| Compound | Symmetry | System | Functional | Remark | Birefringence (extraordinary less ordinary index) | measured |
|---|---|---|---|---|---|---|
| NaLaOsH6 | F-43m | - | HLE16 | - | 0.000 | - |
| Sr2H3Br | P-3m1 | - | r²SCAN+D3(BJ) | doubtful | -0.075 | - |
| SrCaNBr | P63mc | - | PBEsol | doubtful: two programs disagree under PBEsol | -0.043 | - |
| NiAs-type MgTe | #194 | +0.5% biaxial strain parallel to (0001) | PBEsol | doubtful: two programs disagree under PBEsol | 0.027 | - |
| Na$_{8}$SeS$_{3}$ | #221 | - | PBEsol | - | 0.000 | - |
| AgNaF$_{6}$ | #148 | - | PBEsol | doubtful: two programs disagree under PBEsol | 0.019 | - |
| ZnBa$_{2}$TeO$_{6}$ | #225 | - | PBEsol | - | 0.000 | - |
| PbCa$_{3}$F$_{8}$ | #221 | - | PBEsol | - | 0.000 | - |
| Al$_{2}$SSe$_{2}$ | #109 | - | PBEsol | - | -0.044 | - |
| CuNa$_{4}$KO$_{2}$Se | #123 | - | r²SCAN | doubtful: two programs disagree under PBEsol | 0.023 | - |
| ThCs$_{2}$Br$_{6}$ | #164 | - | PBEsol | doubtful: two programs disagree under PBEsol | -0.035 | - |
| Li$_{3}$SbS$_{4}$ | #121 | - | PBEsol | doubtful: two programs disagree under PBEsol | 0.095 | - |
| Zn2SiO4 | I-42m | - | PBEsol | - | -0.007 | Zn2SiO4 (β): size of the birefringence = 0.009 (at 589 nm) |
| HfCdN$_{2}$ | #166 | -0.8% biaxial strain parallel to (0001) | PBEsol | doubtful: two programs disagree under PBEsol | -0.199 | - |
| AlScO$_{3}$ | #161 | - | PBEsol | - | -0.065 | - |
| ReNa$_{3}$O$_{4}$ | #121 | - | r²SCAN | doubtful: two programs disagree under PBEsol | -0.094 | - |